Calculated properties

| formula | space group | case | theory | remark | result |
|---|---|---|---|---|---|
| AlTi$_{2}$C MAX phase | - | Li$_\text{Al}$ center, 1-in-8 replacement | r2SCAN+rVV10 | - | density of states within about 0.4 eV of the Fermi level 0.465 states/eV per atom |
| Ag$_{2}$Au$_{5}$Pd$_{2}$ | - | film with its surfaces parallel to the (001) planes, thickness ≈ 8 Å, indices referred to the ordered cell | DFT (PBEsol) | - | work function 4.92 eV |
| tetragonal MoW$_{5}$(110) | P4/mmm | 8.9 Å thin film | r2SCAN+SOC | - | surface energy 3.48 J/m2 |
| rhombohedral Sc$_{5}$C(11$\bar{2}$0) | R$\bar{3}$m | 9.8 Å thin film | GAM | doubtful: it includes the strain energy of another functional's geometry | surface energy 1.65 J/m2 |
| HfGe2BiO8 | I-4m2 | (100) surface, 6.8 Å film | mBEEF | doubtful: it includes the strain energy of another functional's geometry | surface energy 0.68 J/m2 |
| tetragonal Ag$_{5}$La$_{4}$Sr(110) | P4/mmm | 5.3 Å thin film | HSE06 hybrid DFT | doubtful: it includes the strain energy of another functional's geometry | surface energy 0.73 J/m2 |
| monoclinic BaCO3 | P21/m | B substituting for C, 1 in 8 | r2SCAN meta-GGA | - | net spin moment of the cell 1 μB; largest spin moment on one atom 0.308 μB |
| Cu2RhAl3 | P4/mmm | - | r2SCAN meta-GGA | - | lattice constant a 3.009 Å; lattice constant c 8.644 Å; density 6.597 g/cm³; mean distance to the nearest neighbour 2.566 Å; mean distance from Al to its 14 nearest neighbours 2.740 Å |